With DFT (LDA), we obtain for polar orthorhombic (Pca21) Hf0.25Zr0.75O2 with Si on 3.12% of the cation sites (stress-free, one quasi-random Zr24Hf7SiO64 cell, single domain, axis 1 the long one and 3 along the polarization as counted from fluorite) (remark: not checked against measurements) a d33 piezoelectric coefficient of -3.2 pm/V, a d31 piezoelectric coefficient of -2.0 pm/V, a d32 piezoelectric coefficient of -2.6 pm/V, a d15 piezoelectric coefficient of -3.2 pm/V, a d24 piezoelectric coefficient of 10.9 pm/V and a d33,f piezo coefficient of a clamped thin film (c-axis direction) of -4.67 pm/V.
Calculations on Co substituting for Si at the coincidence interface of C54 TiSi2(001) with Si-terminated 3C-SiC(111) (substituting for Si 3.2 Å from the interface plane, one solute atom per 0.59 nm², matched at 3:7 surface cells, rotated by 10.7°, SiC strained by 1.6% and 1%, with a the shortest axis and c the longest) with DFT (r2SCAN) (remark: not checked against measurements; an idealized interface, with no sites tried inside the SiC) yield an E_seg relative to a substitutional site in bulk TiSi2 (negative if bound) of -1.43 eV.
With rev-vdW-DF2//r²SCAN+rVV10, we obtain for the reaction Cl(surface) + 1/2 F2(g) → F(surface) + 1/2 Cl2(g) on Ge(100)(2×1)-Cl (one Cl atop each dimer atom) with 3.1 F per nm² substituted for Cl (1.28 nm^2 surface supercell) (remark: r2SCAN+rVV10 missed its lab check on metals) a mean ΔE_rxn from zero up to this coverage of -1.48 eV.
Calculations on Fe_i in Pb2ZrTiO6 (R3m) with DFT (r2SCAN) yield a closest iron–oxygen distance, charge state +5 of 1.79 Å, a closest iron–oxygen distance, charge state +4 of 1.80 Å, a closest iron–oxygen distance, charge state +3 of 1.82 Å and a closest iron–oxygen distance, charge state 0 of 1.97 Å.